Formula; Symmetry; Functional; MLIP-relaxed volume (no DFT relaxation) [Å^3/atom]; MLFF formation energy E_form of the MLFF-optimised structure without DFT re-optimisation [eV per atom]; MLP-predicted formation energy with respect to competing phases for a structure relaxed by the MLP only, without DFT [meV atom⁻¹]
V5BeB3P3; P3m1; a learned potential, on a structure that the potential relaxed and DFT didn't; 10.64; -0.722; 46